Compound, Symmetry, Functional, DOS within ~0.4 eV of EF [states/eV per atom]
Nb5W2Mo5, C2/m, DFT (PBEsol), 0.597